compound  space group  system  functional  remark  result
cyclo[CH(SiI3)CHCHCHCH] on the Si termination of PtSi(011) (axis setting b < a < c)  -  -  rev-vdW-DF2  this method missed its lab check  chemisorption or physisorption energy (negative if bound) -2.34 eV; formation energy ΔE_f with respect to gaseous HI, SiH4, CH4 and H2 1.47 eV
orthorhombic TiSi2  Cmcm, orthorhombic  F bound to the Si vacancy, the lowest of the inequivalent Si sites, F next to 3 Ti and 3 Si  DFT (r2SCAN)  -  closest F-Ti contact 2.11 angstrom; closest F-Si contact 2.56 angstrom; off-centre distance of fluorine from the closest ideal silicon site (vacated) 0.92 angstrom